DFT results

Ta3W2Co (Cmmm), on the lattice of Ta3W2Mo | DFT-PBEsol | mean NN distance 2.761 angstrom | average of the 8 shortest interatomic distances from the Co site 2.760 angstrom
Sn4H8N2S2 (C2/c), +2% biaxial strain in the (001) plane, other dimensions held | r²SCAN+rVV10 | mean NN distance 1.769 angstrom | shortest H–neighbor distance in the first coordination shell 1.706 angstrom | longest H bond length in the first coordination shell 1.719 angstrom
Sn₂Cu₃Pd₄ (C2/m), +2% biaxial strain in the (100) plane, other dimensions held | DFT (r2SCAN) | mean NN distance 2.669 angstrom | shortest Sn–neighbor distance in the first coordination shell 2.709 angstrom | longest Sn bond length in the first coordination shell 2.982 angstrom
HgMg4S5 (I-4), +4.5% uniaxial strain along [110], other dimensions held | hybrid DFT (HSE06) | mean NN distance 2.488 angstrom | shortest Hg–neighbor distance in the first coordination shell 2.596 angstrom | longest Hg bond length in the first coordination shell 2.607 angstrom
RbNiO6I (P312), on the lattice of KNiO6I | DFT-PBEsol | mean NN distance 1.965 angstrom | average of the 6 shortest interatomic distances from the Rb site 2.716 angstrom
Rh₄V₄As₃P (Pm), on the lattice of Nb4Rh4As3P | DFT (r2SCAN) | mean NN distance 2.470 angstrom | d_avg (V site to first-shell neighbours) 2.903 angstrom
Ag₇Ir (Fm-3m), on the lattice of IrPd7 | DFT-PBEsol | mean NN distance 2.733 angstrom | average of the 12 shortest interatomic distances from the Ag site 2.733 angstrom
Al₂PtPdLa₂N₂ (P2₁/m), on the lattice of La2PdPtGa2N2 | DFT (r2SCAN) | mean NN distance 2.160 angstrom | d_avg (Al site to first-shell neighbours) 1.879 angstrom
α-Ti₃C₂Si, +0.75% shear strain between [11-20] and [0001] | DFT (r2SCAN) | mean NN distance 2.201 angstrom | shortest C–neighbor distance in the first coordination shell 2.085 angstrom | longest C bond length in the first coordination shell 2.191 angstrom
PtCo₂ (P-3m1), +2% biaxial strain in the (0001) plane, other dimensions held | DFT-PBEsol | mean NN distance 2.500 angstrom | shortest Co–neighbor distance in the first coordination shell 2.416 angstrom | longest Co bond length in the first coordination shell 2.670 angstrom
AlW₅Ti₆ (Immm), +3% uniaxial strain along [100], other dimensions held | DFT (r2SCAN) | mean NN distance 2.677 angstrom | shortest Al–neighbor distance in the first coordination shell 2.824 angstrom | longest Al bond length in the first coordination shell 3.236 angstrom
BiO2 (C2/c), +3% biaxial strain in the (100) plane, other dimensions held | hybrid DFT (HSE06) | mean NN distance 2.111 angstrom | shortest Bi–neighbor distance in the first coordination shell 2.094 angstrom | longest Bi bond length in the first coordination shell 2.360 angstrom
Cu₄Pd (P4₂/m), +2.4% biaxial strain in the (001) plane, other dimensions held | DFT (r2SCAN) | mean NN distance 2.568 angstrom | shortest Pd–neighbor distance in the first coordination shell 2.583 angstrom | longest Pd bond length in the first coordination shell 2.764 angstrom
Ta₂NiCl₁₂ (P-1), -3.6% uniaxial strain along [100], other dimensions held | r²SCAN+rVV10 | mean NN distance 2.326 angstrom | shortest Ta–neighbor distance in the first coordination shell 2.258 angstrom | longest Ta bond length in the first coordination shell 2.459 angstrom
GaMg₂O₄ (I4/mmm), on the lattice of Mg2AlO4 | DFT (r2SCAN) | mean NN distance 1.846 angstrom | average of the 6 shortest interatomic distances from the Ga site 1.854 angstrom
GaMnGe (P4/nmm), +2% biaxial strain in the (001) plane, other dimensions held | DFT-PBEsol | mean NN distance 2.518 angstrom | shortest Mn–neighbor distance in the first coordination shell 2.532 angstrom | longest Mn bond length in the first coordination shell 2.807 angstrom